Simulation summary

Compound	Space group	System	Method	Remark	Result
InP	-	complex of a Mg dopant on an In site and a Si dopant on an In site, lowest formation energy configuration for each q	hybrid DFT (HSE06)	-	relaxation volume ΔV_rel of the 0 charge state -19.9 Å³; lower bound over defect orientations of the formation energy change per unit tensile biaxial strain in the (001) plane, defect charge 0 70 meV/%; largest (most positive or least negative) strain derivative of the formation energy among defect orientations, (001) biaxial tension, q = 0 84 meV/%; minimum ∂E_form/∂ε over orientations, uniaxial tension along [110] with lateral relaxation, charge state 0 31 meV/%; strain derivative of the defect formation energy for uniaxial stress along [110] (tensile strain positive), charge state 0, maximum over defect orientations 42 meV/%
rutile SnO2	#136	In dopant on a Sn site, charge +1, spin 1, about C2v symmetry, nucleus: Sn with 6 O at 2.00 to 2.17 Å, 2.17 Å from the atom with the most spin, mean of 2 alike	PBEsol on HSE06 geometries	not a gapped ground state in this method	N↑ − N↓ in the atom's Voronoi cell -0.006 electrons
bare AlN(10-10) surface	-	ordered monolayer of the thiol C6H6S (R-SH → RS* + H*, R = phenyl, H* on a surface anion)	r2SCAN+rVV10 on rev-vdW-DF2 geometries	not checked against measurements; a small difference, which magnifies errors	differential reaction energy per molecule from 2.59 to 3.24 molecules/nm² (negative = favorable) -2.7 eV; differential reaction energy per molecule from 3.24 to 4.32 molecules/nm² (negative = favorable) -3.0 eV
HfZrO4	#7	complex of a Ta dopant on a Hf site and an Y dopant on a Hf site, polar orthorhombic phase, Hf and Zr in alternate (001) planes, charge +1, spin 1/2, about C1 symmetry, nucleus: Hf with 7 O at 2.03 to 2.22 Å, 2.21 Å from the atom with the most spin	r2SCAN on HSE06 geometries	a lower, rearranged state exists	N↑ − N↓ in the atom's Voronoi cell -0.015 electrons
reaction Co(EtCp)2(g) + AlH(CH3)2(g) → CoAl(s) + 2 cyclo[C(CHCH3)CHCHCHCH](g) + 1/2 H2(g) + 2 CH4(g)	-	-	r2SCAN+rVV10//rev-vdW-DF2	this method missed its lab check, putting depositions too far uphill	reaction energy (electronic) -0.65 eV; reaction Gibbs energy at 200 °C with all gaseous species at partial pressures of 1 bar -2.17 eV; reaction Gibbs energy at 300 °C with all gaseous species at partial pressures of 1 bar -2.47 eV; reaction Gibbs energy at 400 °C with all gaseous species at partial pressures of 1 bar -2.76 eV
bixbyite In2O3	#206	complex of a Mo dopant on an In site and F in an interstitial position, S = 1/2 center of charge +1 and roughly C1 symmetry, on the In site coordinated by 6 O at 2.19 Å on average	hybrid DFT (HSE06)	-	total net spin on fluorine atoms 0.02 electrons; total net spin on indium atoms 0.03 electrons; total net spin on molybdenum atoms 0.83 electrons; total net spin on oxygen atoms 0.12 electrons
Hf on Si's site near the interface of pseudomorphic Si0.75Ge0.25 on Si(001)	-	2.0 Å into the Si from interface 1, at a site bonded to 4 Si, Fermi level at the VBM of Si0.75Ge0.25, against hcp Hf and Si	hybrid DFT (HSE06)	one site in one model; a hybrid's energy for a metal is a doubtful reference; not checked against measurements	formation energy (q = 0) 2.50 eV
subsurface interstitial F under the Mo/Si-terminated tetragonal MoSi2(110) surface	-	1.9 F atoms/nm², most stable site 2.15 to 4.3 Å deep	rev-vdW-DF2	metastable, as a structure with a displaced host atom lies over 1 eV lower	vertical offset of F above the highest atoms of the clean substrate -2.86 Å; F–Si nearest-neighbour distance 1.79 Å; F–Mo nearest-neighbour distance 2.15 Å; net Bader charge of F -0.93 e
non-crystalline Ga2O3	-	Ga atom (neighbours O at 1.78, 1.80, 1.87 and 1.90 Å; nearest metal Ga at 2.99 Å; 2.41 Å from the defect) at interstitial H (charge +1; as a hydroxyl; nearest metals Ga at 2.4 Å, Ga at 2.4 Å, Ga at 2.8 Å, Ga at 3.0 Å and Ga at 3.3 Å)	r2SCAN ΔSCF	not checked against measurements; a learned potential made the glass; without the cell's charged background, about 0.2 eV higher per unit of positive charge	gallium 2p core-level binding energy minus its mean value in the film without defects 0.40 eV
product complex (PC) for ScHCl2 + H2 → ScH2Cl + HCl (protolysis, gas phase)	-	spin-zero state	ωB97X-D3(BJ)	-	S − S(separated reactants) at 298 K and 1 bar -97.4 J/(mol K); Hirshfeld group charge Q of the atoms originating from the first reactant 0.08 e
6-atom tin nucleus on the surface of monolayer MoTe2	-	minimum-energy piled-up or vertical arrangement	r2SCAN+rVV10	-	shortest Sn-Sn bond length in the cluster 2.87 Å; d_min to surface Te 3.60 Å; net atomic charge summed over the cluster, Bader method 0.07 e; Σm_Hirshfeld over the cluster atoms (spin only) 0.0 μB; cluster–substrate binding energy excluding the relaxation of the detached cluster (positive = bound) 0.73 eV
bare TiO2(110) in the rutile structure	-	ordered monolayer of the phosphonic acid C7H9O3P (R-PO(OH)2 → RPO3H* + H*, R = benzyl, H* on a surface anion), molecular coverage 5.23 nm⁻², 2 per periodic cell	rev-vdW-DF2	sensitive to the slab's thickness; not every molecule is bonded to the surface; protons moved, so the layer isn't quite the equation's product	average number of bonds formed with the substrate 1 per molecule; mean molecule–substrate oxygen–titanium bond distance 2.04 Å
gaseous WCl5(OtBu)⁺	-	doublet, cation of: (tert-butoxo)pentachlorotungsten	ωB97X-D3(BJ)	the ion is at best metastable	Hirshfeld atomic charge of W 0.65 e; lowest Hirshfeld partial charge on any Cl atom -0.04 e; maximum Cl partial atomic charge (Hirshfeld) 0.07 e; Hirshfeld charge of the tert-butoxy group 0.29 e; unpaired spin population on tungsten from Hirshfeld analysis 0.01; lowest Hirshfeld spin population among the chlorine atoms 0.00
α-cristobalite SiO2(101) with 4.9 single silanols per nm²	-	band of the C-C stretch of CH bonded to two C and Hf (mixed with the bend of CH bonded to two C and Hf; the higher in wavenumber of 2 such; 4 modes per cell) at the reacting site after the step O-Hf(C5H5)2Cl* + H2O → O-Hf(C5H5)2(OH)* + HCl (earlier: HfCp2Cl2 binds at O-H and loses Cl as HCl), 1.6 nm² cell	DFT-PBEsol	another conformer than in r2SCAN+rVV10; the product may have lower forms	mean bond length ⟨r⟩ of the stretching bonds 1.418 Å
tetragonal TaAl3	#139	D0₂₂ structure, uniaxial compression along [110], other stresses relaxed	RPBE	-	compressive load per unit instantaneous area at 0.8% axial shortening 2.32 GPa; compressive load per unit instantaneous area at 2% axial shortening 6.15 GPa; compressive load per unit instantaneous area at 4% axial shortening 13.5 GPa; compressive load per unit instantaneous area at 6% axial shortening 22.2 GPa; compressive load per unit instantaneous area at 8% axial shortening 32.5 GPa; compressive load per unit instantaneous area at 10% axial shortening 44.6 GPa
MgZnO2	Pmc21	interstitial Na, an ordered alloy	r2SCAN with HSE06 band edges + a hydrogenic model with r2SCAN's band mass	a lower state may be missing; the host's gap may be too narrow	(0/1+) level relative to the valence band maximum 3.78 eV; donor ionization energy (0/1+) 0.08 eV
single Al adatom on the Al_0.75Pb_0.25 surface alloy on Al(111) (alloyed in the top layer only)	-	-	transition-state theory on PBEsol	not checked against measurements; the adatom is metastable, as it's lower once it enters or rearranges the surface; the added element's arrangement is assumed; the prefactor is assumed, and may be tenfold off	exchange frequency per pathway with a surface atom at 25 °C 1200 s⁻¹; exchange frequency per pathway with a surface atom at 100 °C 130000 s⁻¹; exchange frequency per pathway with a surface atom at 250 °C 3.1e+07 s⁻¹; exchange frequency per pathway with a surface atom at 400 °C 7e+08 s⁻¹
sapphire (Al2O3)	-	complex of a N dopant on an O site and a vacancy on the O sublattice, μ_tot(q = +3) = 0 μB, μ_tot(q = +2) = 1 μB, q = +3 in a metastable atomic configuration	DFT (r2SCAN)	one charge would lose its carrier to a band; from an extrapolated curve; such values missed their lab check	relaxation energy in charge state +3, from the equilibrium geometry of charge state +2 1.44 eV
Al-doped rutile TiO2 with 2 Al replacing Ti and 1 O vacancy per 8 formula units	-	lowest arrangement found, (101) film strained 50% of the way to the lattice of RuO2, space group P1	r2SCAN+rVV10	not checked against measurements; the film keeps a shear from its dopants' order	ε_in-plane imposed through the basal lattice constant (tensile strain positive) -0.75 %; imposed in-plane lattice strain via the c-axis length (+ = tensile) 2.58 %
amorphous mixed oxide of indium, gallium and zinc in the atomic proportions 1:4:1	-	Ga atom (with a share of the trapped electrons; neighbours O at 1.83 and 1.95 Å; H at 2.14 Å; nearest metal In at 2.68 Å; 2.06 Å from the defect) at an O vacancy holding one H (charge -1; as H on metal; the missing O was bonded to 3 Ga; nearest metals Ga at 1.5 Å, Ga at 2.1 Å, Ga at 2.4 Å, Ga at 3.7 Å and Ga at 3.8 Å)	r2SCAN ΔSCF	not checked against measurements; a learned potential made the glass; metals trap two of the electrons, and in HSE06 such forms are almost never as stable as charge +1; without the cell's charged background, about 0.2 eV higher per unit of positive charge	gallium 2p core-level binding energy minus its mean value in the film without defects -0.36 eV
a-InGaZnO4 at a low density of 5.24 g/cm³	-	In atom (with a share of the trapped electrons; neighbours O at 2.09, 2.19, 2.21 and 2.57 Å; nearest metal In at 2.74 Å; 1.56 Å from the defect) at an O vacancy with one H 3.9 Å away (charge -1; as H on metal; the missing O was bonded to 2 In and 1 Ga; the metals nearest to the vacant site are In at 1.6 Å, In at 2.0 Å, In at 2.9 Å, In at 3.5 Å and Ga at 3.5 Å)	DFT (r2SCAN)	not checked against measurements; a learned potential made the glass; metals trap two of the electrons, and in HSE06 such forms are almost never as stable as charge +1; without the cell's charged background, about 0.2 eV higher per unit of positive charge; with the core hole its sign may differ	initial-state In 1s binding energy relative to the average for indium in the defect-free film 0.32 eV; initial-state In 1s core-level binding energy shift relative to the same atom in the defect-free structure -0.02 eV
h-BN	-	complex of a Mg dopant on a B site and H in an interstitial position, at the measured lattice, charge -1, spin 1/2, about Cs symmetry, nucleus: N with 2 B at 1.39 to 1.40 Å and 1 Mg at 1.95 Å, 3.97 Å from the atom with the most spin, mean of 2 alike	hybrid DFT (HSE06)	this charge is never the stable one	isotropic hyperfine parameter A_iso of ¹⁴N 0.86 MHz; ¹⁴N dipolar HFCC A_dip (A∥ = A_iso + 2A_dip) 0.18 MHz; C_Q(¹⁴N) -2.82 MHz; η 0.44; N↑ − N↓ in the atom's Voronoi cell 0.002 electrons; p-projected spin magnetization within the atom's PAW sphere 0.001 electrons
gaseous NbF5(NHMe2)	-	name: (dimethylamine)pentafluoroniobium	binary-encounter-Bethe (BEB) theory on Hartree-Fock orbitals with an ωB97M-V threshold	not checked against measurements	Maxwellian electron-impact ionization rate coefficient at T_e = 2 eV 5.4e-17 m³/s; Maxwellian electron-impact ionization rate coefficient at T_e = 3 eV 7.3e-16 m³/s; Maxwellian electron-impact ionization rate coefficient at T_e = 5 eV 7.8e-15 m³/s; Maxwellian electron-impact ionization rate coefficient at T_e = 10 eV 6.2e-14 m³/s
TiSi2	Cmcm	I trapped at a vacancy of Si, the lowest of the inequivalent Si sites	PBEsol on rescaled r2SCAN geometries	not checked against measurements; the lowest interstitial has a host atom off its site, which may take a high barrier to reach; the small cell strains the interstitial, raising its energy; includes the vacancy's move to another kind of site	log10 of the vacancy-to-host-atom ratio at which half of the iodine is trapped at 100 °C -75.4; log10 of the vacancy-to-host-atom ratio at which half of the iodine is trapped at 400 °C -41.8; log10 of the vacancy-to-host-atom ratio at which half of the iodine is trapped at 800 °C -26.2
MgF2(110) surface	-	reaction Mg* + 2 F* + CF3COOH(g) → Mg vacancy + MgF(CF3COO)(g) + HF(g) at a top Mg atom (originally bonded to 5 F), A = 1.58 nm² per surface cell	r2SCAN+rVV10	this method missed its lab check on which materials etch	net reaction energy per atom removed 5.75 eV
(001) face of silicon (2×1 structure, rest of the surface covered with H)	-	band of the umbrella of SiH3 bonded to Si (one mode per cell) at the reacting site after the step Si2H6(g) → SiH3* + SiH3* (at the two atoms of one dimer (bare Si and bare C)), A_cell = 2.4 nm²	r2SCAN+rVV10	the product may have lower forms	harmonic frequency 858 1/cm
amorphous mixed oxide of indium, gallium and zinc in the atomic proportions 2:1:1	-	O atom (of a hydroxyl; neighbours Zn at 2.08 Å (which has 4 O), In at 2.17 Å (6 O), Zn at 2.21 Å (6 O); H at 0.972 Å; 0.97 Å from the defect) at interstitial H (charge +1; as a hydroxyl; nearest metals Zn at 2.5 Å, In at 2.6 Å, Zn at 2.7 Å, Ga at 2.9 Å and Zn at 2.9 Å)	HSE06 on r2SCAN geometries	such values missed their lab check; a learned potential made the glass; includes a lasting rearrangement of the glass	nuclear quadrupole coupling constant C_Q of ¹⁷O -6.09 MHz; quadrupole asymmetry parameter η 0.76
Zn-Si co-doped wurtzite GaN with 8.33% Zn and 8.33% Si on the cation sites	-	(0001) film, +2% biaxial strain, Ga40Zn4Si4N48 SQS cell, homogeneous polarization switching via the h-BN-like structure	DFT-PBEsol	not checked against measurements	energy barrier for polarization reversal 433.1 meV per formula unit; energy difference between the reversed and initial states at fixed dopant positions 0.6 meV per formula unit; spontaneous polarization P_s (half the switched charge along c) 127.9 μC/cm2
ionization equilibrium [Ru(C2H4NO2)2(H2O)2]⁺ ⇌ H⁺ + [Ru(C2H4NO2)2(OH)(H2O)] in aqueous media	-	ligand, in any protonation state: glycinate	ωB97M-V/SMD//B3LYP-D4 with no outer waters and a literature proton hydration energy	this method missed its lab check; the method's mean absolute error on like measurements is 4.1 log units	pKa (25 °C) 1.8; standard reaction Gibbs energy at 25 °C 10.1 kJ mol⁻¹
monoclinic ZrO2	#14	complex of a Si dopant on a Zr site and a Sr dopant on a Zr site, charge -1, spin 1/2, about C1 symmetry, nucleus: Si with 4 O at 1.62 to 1.69 Å, part of the defect, 3.07 Å from the atom with the most spin	hybrid DFT (HSE06)	this charge is never the stable one; the isotropic part lacks core polarization	isotropic ²⁹Si hyperfine parameter A_iso 11.8 MHz; anisotropic ²⁹Si hyperfine constant b (A∥ = a + 2b) -0.48 MHz
CoCl2(10-14) slab with one more CoCl2 unit	-	reaction Co* + 2 Cl* + 2 NH3(g) → CoCl2(NH3)2(g) at the added Co atom (originally bonded to 4 Cl), A = 1.49 nm² per surface cell	r2SCAN+rVV10	not checked against measurements; another spin state is close in energy	net reaction energy per atom removed -0.94 eV
hexagonal Al3Ir	#194	isolated 0.64 nm thick (11-20) slab, 3-layer slab	PBEsol on rescaled r2SCAN geometries	this method missed its lab check on elements' work functions	work function 4.65 eV